First-principles data

PBEsol run on CuHg2BSe2S2 in C2, 1/1 superlattice finished: E_form = -0.21 eV/atom
HSE06 run on Ca2Ni3CuSiGe in P3m1, 1/1 superlattice finished: E_form = -0.45 eV/atom
OFR2 run on SrLaAu4Sn4 in P4mm, 1 + 1 superlattice (remark: doubtful: it includes the strain energy of another functional's geometry) finished: E_form = -0.61 eV/atom
r²SCAN+D3(BJ) run on NbPt3 in I4/mmm finished: E_form = -0.72 eV/atom
HSE06 run on ZrNiAuSi2 in I-4m2 finished: E_form = -0.58 eV/atom
PBEsol run on SrMg3Ag2 in P6/mmm finished: E_form = -0.20 eV/atom
PET-OMAD-S (machine-learned potential) run on Zr2Pd4ZnGa in P-6m2, 2/2 superlattice finished: E_form = -0.73 eV/atom
r²SCAN+SOC run on HfTaSi in Ima2 (remark: doubtful: it includes the strain energy of another functional's geometry) finished: E_form = -0.69 eV/atom
r²SCAN run on Pt10InPb in Pmmm finished: E_form = -0.15 eV/atom
r²SCAN run on La2AgPb in Fm-3m finished: E_form = -0.54 eV/atom
LDA run on InGaPSb in P2221 finished: E_form = -0.14 eV/atom
MS2 run on Ba2CPNBr2 in Cm finished: E_form = -1.38 eV/atom